DFT results

## α-cristobalite SiO2(101) with 4.9 single silanols per nm², (1-ethyl-1,4-cyclohexadiene)(ethylbenzene)ruthenium adsorbed, 1.63 nm² cell, gas at 10 Pa
transition-state theory on HSE06-D3(BJ)//r2SCAN+rVV10 results
remark: not checked against measurements
log10(equilibrium coverage) of the molecularly adsorbed species at 250 °C, as a fraction of sites and with reactions neglected: -5.5

## H-terminated Si(100)-(2×1), one H per surface dimer atom, bis(cyclopentadienyl)nickel adsorbed, surface cell area 1.18 nm², p = 10 Pa
transition-state theory on r2SCAN+rVV10 results
remark: not checked against measurements
log10(equilibrium coverage) of the molecularly adsorbed species at 250 °C, as a fraction of sites and with reactions neglected: -8.1

## bare Rh(111), MoCl5 adsorbed on a full inhibitor layer of (dimethylamino)trimethylsilane (bound by SiMe3(NMe2) → SiC5H14N* + ½ H2; 2.0 per nm²), 0.99 nm² cell, gas at 10 Pa
transition-state theory on r2SCAN+rVV10 results
remark: not checked against measurements; r2SCAN+rVV10's magnetism here may be an artefact; the inhibitors move aside, over an unknown barrier; with estimated vibrations
log10(equilibrium coverage) of the molecularly adsorbed species at 400 °C, as a fraction of sites and with reactions neglected: 0.0

## bare Pt(111), H2O adsorbed on a full inhibitor layer of trimethoxy(propyl)silane (bound by Si(nPr)(OMe)3 → SiC6H15O3* + ½ H2; 1.8 per nm²), 1.67 nm² cell, gas at 10 Pa
transition-state theory on r2SCAN+rVV10 results
remark: this method missed its lab check on layers' densities and losses
log10(equilibrium coverage) of the molecularly adsorbed species at 250 °C, as a fraction of sites and with reactions neglected: -6.0

## bare ruthenium(0001), tricarbonyl(trimethylenemethane)ruthenium adsorbed on a full inhibitor layer of 1,3-diisopropylimidazol-2-ylidene (bound by IiPr → C9H15N2* + ½ H2; 1.9 per nm²), less one molecule per cell,, surface cell area 1.57 nm², p = 10 Pa
transition-state theory on rev-vdW-DF2//r2SCAN+rVV10 results
remark: not checked against measurements; with estimated vibrations
log10(equilibrium coverage) of the molecularly adsorbed species at 250 °C, as a fraction of sites and with reactions neglected: 0.0

## amorphous Al2O3 with 7.2 OH per nm², diethylzinc adsorbed on a full inhibitor layer of (dimethylamino)trimethylsilane (bound by SiMe3(NMe2) + H* → SiC3H9* + C2H7N; 2.7 per nm²), less one molecule per cell,, 1.11 nm² cell, gas at 10 Pa
transition-state theory on r2SCAN+rVV10 results
remark: not checked against measurements; one patch of a glass that a learned potential made; the slab has a lower form; with estimated vibrations
log10(equilibrium coverage) of the molecularly adsorbed species at 250 °C, as a fraction of sites and with reactions neglected: -2.7

## bare TiN(100), RuO4 adsorbed on a full inhibitor layer of diethyl sulfide (bound by Et2S → C2H5S* + C2H5*; 2.2 per nm²), 1.78 nm² cell, gas at 10 Pa
transition-state theory on r2SCAN+rVV10 results
remark: not checked against measurements; its electronic state is in doubt; with estimated vibrations
log10(equilibrium coverage) of the molecularly adsorbed species at 250 °C, as a fraction of sites and with reactions neglected: 0.0

## hexagonal-phase La₂O₃(0001) hydroxylated to 10.0 OH groups/nm², tetrakis(dimethylamido)hafnium adsorbed on a full inhibitor layer of aniline (bound by aniline + OH* → C6H6N* + H2O; 3.3 per nm²), less one molecule per cell,, surface cell area 1.20 nm², p = 10 Pa
transition-state theory on ωB97M-V//r2SCAN+rVV10 results
remark: not checked against measurements; the slab has a lower form; the surface has many forms, and lower ones may exist; with estimated vibrations
log10(equilibrium coverage) of the molecularly adsorbed species at 250 °C, as a fraction of sites and with reactions neglected: -6.0

## wurtzite-type CoO(0001) surface with a bridging OH coverage of 5.7 nm⁻² (model of the native oxide of Co), MoCl5 adsorbed on a full inhibitor layer of butylphosphonic acid (bound by BuPO3H2 → PC4H10O3* + H*; 2.8 per nm²), surface cell area 1.40 nm², p = 10 Pa
transition-state theory on HSE06-D3(BJ)//r2SCAN+rVV10 results
remark: not checked against measurements; with estimated vibrations
log10(equilibrium coverage) of the molecularly adsorbed species at 400 °C, as a fraction of sites and with reactions neglected: -3.2

## bare W(110), bis(acetylacetonato)dioxomolybdenum adsorbed on a full inhibitor layer of (dimethylamino)trimethylsilane (bound by SiMe3(NMe2) → SiC5H14N* + ½ H2; 2.0 per nm²), less one molecule per cell,, 1.48 nm² cell, gas at 10 Pa
transition-state theory on optB88-vdW//r2SCAN+rVV10 results
remark: not checked against measurements; with estimated vibrations
log10(equilibrium coverage) of the molecularly adsorbed species at 250 °C, as a fraction of sites and with reactions neglected: 0.0

## bare copper(111), H2O adsorbed on a full inhibitor layer of 1,2,4-triazole (bound by triazole → C2H2N3* + ½ H2; 5.4 per nm²), surface cell area 1.48 nm², p = 10 Pa
transition-state theory on rev-vdW-DF2//r2SCAN+rVV10 results
remark: r2SCAN+rVV10 missed its lab check on layers' densities and losses; includes a rearrangement of the surface
log10(equilibrium coverage) of the molecularly adsorbed species at 250 °C, as a fraction of sites and with reactions neglected: -11.3

## pristine TiC(100), MoOCl4 adsorbed, surface cell area 1.21 nm², p = 10 Pa
transition-state theory on rev-vdW-DF2//r2SCAN+rVV10 results
remark: not checked against measurements
log10(equilibrium coverage) of the molecularly adsorbed species at 250 °C, as a fraction of sites and with reactions neglected: 0.0

## H-terminated Ge(100)-(2×1), one H per surface dimer atom, HfCl4 adsorbed, surface cell area 1.28 nm², p = 10 Pa
transition-state theory on r2SCAN+rVV10 results
remark: not checked against measurements
log10(equilibrium coverage) of the molecularly adsorbed species at 250 °C, as a fraction of sites and with reactions neglected: -7.8

## amorphous HfO₂ with 6.7 OH/nm², (cyclopentadienyl)indium adsorbed, surface cell area 1.19 nm², p = 10 Pa
transition-state theory on optB88-vdW//r2SCAN+rVV10 results
remark: not checked against measurements; one patch of a glass that a learned potential made
log10(equilibrium coverage) of the molecularly adsorbed species at 250 °C, as a fraction of sites and with reactions neglected: -3.7

## Si₀.₅Ge₀.₅(100) carrying OH on the Si and H on the Ge of each dimer, alternately on either side of the row, MoF6 adsorbed, surface cell area 1.22 nm², p = 10 Pa
transition-state theory on rev-vdW-DF2//r2SCAN+rVV10 results
remark: not checked against measurements; an electron probably moves on adsorption; one random arrangement of the alloy
log10(equilibrium coverage) of the molecularly adsorbed species at 250 °C, as a fraction of sites and with reactions neglected: -3.4

## amorphous MoO3 with 4.1 OH per nm² (a model of molybdenum's native oxide), MoO2Cl2 adsorbed on a full inhibitor layer of ethanol (bound by EtOH + OH* → C2H5O* + H2O; 3.4 per nm²), less one molecule per cell,, 1.46 nm² cell, gas at 10 Pa
transition-state theory on optB88-vdW//r2SCAN+rVV10 results
remark: not checked against measurements; one patch of a glass that a learned potential made; with estimated vibrations
log10(equilibrium coverage) of the molecularly adsorbed species at 400 °C, as a fraction of sites and with reactions neglected: -6.9

## bare molybdenum(110), Si(NCO)4 adsorbed on a full inhibitor layer of butanethiol (bound by BuSH → C4H9S* + ½ H2; 5.9 per nm²), less one molecule per cell,, surface cell area 1.54 nm², p = 10 Pa
transition-state theory on r2SCAN+rVV10 results
remark: not checked against measurements; with estimated vibrations
log10(equilibrium coverage) of the molecularly adsorbed species at 250 °C, as a fraction of sites and with reactions neglected: -9.9

## hydroxylated monoclinic ZrO2(-111), with 4.5 bridging OH per nm², MoCl5 adsorbed on a full inhibitor layer of butanal (bound by butanal + H* → C4H9O*; 3.0 per nm²), less one molecule per cell,, 1.33 nm² cell, gas at 10 Pa
transition-state theory on r2SCAN+rVV10 results
remark: not checked against measurements; with estimated vibrations
log10(equilibrium coverage) of the molecularly adsorbed species at 400 °C, as a fraction of sites and with reactions neglected: -2.7

## hydroxylated wurtzite ZnO(0001), with 5.6 bridging OH per nm², HfCl4 adsorbed on a full inhibitor layer of butanethiol (bound by BuSH + OH* → C4H9S* + H2O; 5.5 per nm²), less one molecule per cell,, 1.44 nm² cell, gas at 10 Pa
transition-state theory on ωB97M-V//r2SCAN+rVV10 results
remark: not checked against measurements; the polar slab has an unscreened field; with estimated vibrations
log10(equilibrium coverage) of the molecularly adsorbed species at 250 °C, as a fraction of sites and with reactions neglected: -4.1

## a-WO₃ surface (4.1 OH nm⁻²) representing the native oxide of tungsten, MoO2Cl2 adsorbed on a full inhibitor layer of butylphosphonic acid (bound by BuPO3H2 + OH* → PC4H10O3* + H2O; 1.4 per nm²), surface cell area 1.46 nm², p = 10 Pa
transition-state theory on r2SCAN+rVV10 results
remark: not checked against measurements; one patch of a glass that a learned potential made; with estimated vibrations
log10(equilibrium coverage) of the molecularly adsorbed species at 400 °C, as a fraction of sites and with reactions neglected: -8.6

## Si₃N₄ (amorphous, 4.3 F and 4.3 NH per nm² of surface), tricarbonyl(2,3-dimethylbutadiene)ruthenium adsorbed, surface cell area 1.16 nm², p = 10 Pa
transition-state theory on HSE06-D3(BJ)//r2SCAN+rVV10 results
remark: not checked against measurements; one patch of a glass that a learned potential made; the slab has a lower form
log10(equilibrium coverage) of the molecularly adsorbed species at 250 °C, as a fraction of sites and with reactions neglected: -6.1

## NiSi(010) (bare, space group Pnma, shortest axis b), MoO2Cl2 adsorbed on a full inhibitor layer of butanethiol (bound by BuSH → C4H9S* + H*; 4.4 per nm²), less one molecule per cell,, surface cell area 1.13 nm², p = 10 Pa
transition-state theory on r2SCAN+rVV10 results
remark: not checked against measurements; it binds more strongly between the inhibitors; the reference layer relaxed to a lower form; the slab has a lower form; with estimated vibrations
log10(equilibrium coverage) of the molecularly adsorbed species at 400 °C, as a fraction of sites and with reactions neglected: -8.2

## GaN(0001), with OH on three in four of the top Ga atoms and H2O on the rest, tricarbonyl(trimethylenemethane)ruthenium adsorbed, 1.05 nm² cell, gas at 10 Pa
transition-state theory on optB88-vdW//r2SCAN+rVV10 results
remark: not checked against measurements; the polar slab has an unscreened field; the slab has a lower form
log10(equilibrium coverage) of the molecularly adsorbed species at 250 °C, as a fraction of sites and with reactions neglected: -8.0

## amorphous Ta2O5 with 4.7 OH per nm², carrying the product of O-H* + Ru(EtCp)(dmpd) → O-Ru(EtCp)* + Hdmpd, H2 adsorbed, 1.27 nm² cell, gas at 10 Pa
transition-state theory on HSE06-D3(BJ)//r2SCAN+rVV10 results
remark: not checked against measurements; a bond of the adsorbed molecule is much longer than in the gas; one patch of a glass that a learned potential made; the precursor's own reaction is doubtful; the slab has a lower form
log10(equilibrium coverage) of the molecularly adsorbed species at 250 °C, as a fraction of sites and with reactions neglected: -6.1